Simulation summary

| Formula | System | Functional | Remark | Result |
|---|---|---|---|---|
| stepped silicon (001)-(2×1) surface, nonrebonded SB edge structure, all other surface sites capped by H | reaction B2H6(g) → BH3* + BH3(g) (dissociative adsorption) at two neighbouring atoms of a step's edge (bare Si and bare Si), 4.73 nm² cell | rev-vdW-DF2//r2SCAN+rVV10 | not checked against measurements | adsorption energy of the reactant before it reacts (negative values mean binding) -0.23 eV; reaction energy from separated reactants to separated products 0.81 eV |
| pristine monoclinic HfO2(-111) | etch step CHF3(g) → CF2 (near the surface, with no covalent bond to it) + F (on 1 Hf) + H (on 1 O) (CHF3 breaking its C-F bond), 1.31 nm² cell | r2SCAN+rVV10 | not checked against measurements | ΔE_ads before reaction (negative if bound) -0.76 eV; reaction energy with the separated reactants as the zero of energy 0.21 eV |